DFT results

LaSc3As4S4 in Pm | HSE | mean distance d_avg of the 7 nearest atoms from the S site: 2.961 Å